Computed values

At the r2SCAN+rVV10 level, tetragonal Pb₂Sr₂TeSe₃ [I4/mmm, No. 139] shows a shear modulus of 27 GPa and a Young's modulus of 67 GPa.
At the rev-vdW-DF2 level, WMoS4 [Pc] shows a density of 6.30 g/cm³ and an energy above competing phases of -2 meV/atom.
According to r2SCAN, orthorhombic Cu₂GeSe₂S [Imm2, No. 44] has a net moment of 0.00 μB/atom.
According to an optimally tuned hybrid with spin-orbit coupling, monoclinic AsPSe₃ [P2₁/c, No. 14] has a calculated band gap of 2.60 eV.
According to r2SCAN, PtGe3O8 [C2/m] has an energy of formation of -1.51 eV/atom.
According to r2SCAN+rVV10, zinc-blende AlP has a volume of 20.5 Å³/atom.
At the RPBE level, the (010) surface of NaNi17CuIn36Sn5 [P1] shows an adsorption energy of O by RPBE of 0.35 eV, an adsorption energy of CO by RPBE of -1.40 eV and an adsorption energy of O less that of CO by RPBE of 1.75 eV.
At the r2SCAN level, the (10-11) surface of Ca3SnO [R-3m] shows a surface energy of 1.01 J/m2.